In<sub>2</sub>GaAl<sub>2</sub>As<sub>5</sub> (space group #8) | GGA-PBEsol | formation energy per atom -0.3 eV per atom
In<sub>8</sub>Te<sub>3</sub>Se<sub>3</sub>S<sub>2</sub> (space group #156) | LDA (remark: doubtful: it includes the strain energy of another functional's geometry) | formation energy per atom -0.4 eV per atom